| Crystal | Space group | Case | Method | net spin within the atom's Voronoi cell [electrons] |
|---|---|---|---|---|
| diamond cubic elemental silicon | Fd-3m | Ge substitutional next to N in an interstitial position, charge 0, spin 1/2, about Cs symmetry, nucleus: Si with 4 Si at 2.36 to 2.45 Å, 5.67 Å from the atom with the most spin | DD-PBE0 on HSE06 geometries | 0.056 |